Computed values

zinc-blende InP (F-43m), C on P's site next to a vacancy of P, charge +1, spin 1/2, about Cs symmetry, nucleus: In with 3 P at 2.53 to 2.54 Å, with the most spin
functional: HSE
remark: this charge is never the stable one; the isotropic part lacks core polarization
principal ¹¹⁵In hyperfine coupling constant of smallest magnitude: 510 MHz
indium-115 hyperfine tensor eigenvalue with the second-largest absolute value: 512 MHz
largest-magnitude principal value of the ¹¹⁵In hyperfine tensor: 734 MHz